Simulation summary

r2SCAN run on Mg6Zn2Ga (Immm) finished: real part of the dielectric function at 633 nm = -32, ε_2 at 633 nm = 21
r²SCAN+U run on CaEuV2O6 (Pmn2_1) finished: magnetisation μ_0M = 0.69 T, spin polarization ratio at the Fermi level = 81 %